- orthorhombic N2Ti4Zn in Cmcm, (023) facet: r²SCAN surface energy γ 2.17 J m-2
- triclinic HfLa2Pb6Sn2Te13 in P-1, (30-1) facet: r2SCAN+rVV10 surface energy γ 0.39 J m-2
- trigonal C26Ca27Se9Si in P3m1, (21-30) facet: r²SCAN (remark: perhaps lowered by a distortion) surface energy γ 0.87 J m-2
- rhombohedral Al6Ca4O14 in R3m, (10-11) facet: r²SCAN (remark: may be polar) surface energy γ 1.49 J m-2
- YZrCu2As3 in R3m, (0001) surface: r²SCAN surface energy γ 0.56 J m-2
- TlAgZnGeS4 in I-4, (301) surface: r2SCAN+rVV10 surface energy γ 0.40 J m-2
- tetragonal As5In6KTe2 in P-4m2, (001) facet: r²SCAN (remark: may be polar) surface energy γ 0.62 J m-2
- hexagonal CN2Ta2Ti in P6_3/mmc, (20-21) facet: r²SCAN surface energy γ 2.63 J m-2
- Zn2SeS in R3m, (01-18) surface: r²SCAN surface energy γ 0.47 J m-2
- tetragonal AlIn2Na3Te6 in I-42d, (105) facet: r2SCAN+rVV10 surface energy γ 0.39 J m-2
- Mg11V10O21 in Cm, (001) surface: r²SCAN (remark: may be polar) surface energy γ 2.17 J m-2
- hexagonal GePd2 in P-62m, (20-21) facet: r²SCAN surface energy γ 1.34 J m-2